MgO in Fm-3m, Au on Mg's site, charge 0, spin 1/2, about D4h symmetry, nucleus: Mg with 6 O at 1.93 to 2.13 Å, 4.3 Å from the atom with the most spin, mean of 2 alike | HSE06 | C_Q(²⁵Mg) -11.1 MHz | η 0.00 | spin-up minus spin-down electron count in the atom's Voronoi cell -0.001 electrons